{"compound": "CCl3F3Si", "space_group": "C2/m, no. 12", "method": "HSE06+D3", "shortest distance from Cl to its first shell of neighbours [Å]": 2.008, "longest distance from Cl to its first shell of neighbours [Å]": 2.009}
{"compound": "Ag2MnSeO6", "space_group": "R3", "system": "spins parallel", "method": "GGA-PBEsol", "volume [Å³/atom]": 11.7}
{"compound": "AgH2OCl", "space_group": "Pmma", "method": "DD-PBE0", "computed smallest direct gap [eV]": 3.933}
{"compound": "PbHgSe2", "space_group": "P3m1", "method": "PBE0", "computed band gap [eV]": 1.62}
{"compound": "Ba2Ag4InSn3", "space_group": "P-4m2, no. 115", "method": "r2SCAN+rVV10+SOC", "density of states within about 0.2 eV of the Fermi level [states/eV per atom]": 0.446}
{"compound": "SrCoIn", "space_group": "Pnma", "method": "HSE", "elastic Debye temperature [K]": 219.6}
{"compound": "HoKSe2", "space_group": "R-3m, no. 166", "method": "HSE", "net magnetic moment [μB/atom]": 1.00}
{"compound": "Ba2WInO6", "space_group": "Fm-3m, no. 225", "method": "optPBE-vdW", "formation energy [eV/atom]": -2.56}
{"compound": "CdMnSe2", "space_group": "Cm, no. 8", "system": "+0.8% biaxial strain parallel to (001)", "method": "LDA", "remark": "doubtful", "hole mass (harmonic mean over directions) [m_e]": 0.339}
{"compound": "Sr2PdI", "space_group": "P2_1/m, no. 11", "method": "PET-OMat-S (machine-learned potential)", "bulk modulus [GPa]": 25}
{"compound": "Rh2B3", "space_group": "P6_3/mmc, no. 194", "method": "r²SCAN", "density of states within about 0.2 eV of the Fermi level [states/eV per atom]": 0.386}
{"compound": "Ca2Rh", "space_group": "I4/mcm", "method": "PET-OMat-S (machine-learned potential)", "bulk modulus [GPa]": 43}